Calculated properties

Task: estimate the DFT (r2SCAN) result for Fe3Ge in Pm-3m (-1% uniaxial strain along [111]).
Answer: lowest optical phonon at the zone centre (negative if imaginary) 195.6 cm⁻¹

Q: What does HSE06+D3(BJ) give for rhombohedral bismuth(III) telluride in R-3m (+3% uniaxial strain along [11-20])?
A: The lowest optical phonon at the zone centre (negative if imaginary) is 43.64 cm⁻¹.

Q: What does BEEF-vdW give for CuIn2AsSe2 in I-4m2 (-3% biaxial strain in the (001) plane)?
A: The lowest optical phonon at the zone centre (negative if imaginary) is 45.11 cm⁻¹.

Q: What does PET-OMat-S (machine-learned potential) give for NiIn2 in P4/mmm?
A: The lowest optical phonon at the zone centre (negative if imaginary) is 67.17 cm⁻¹.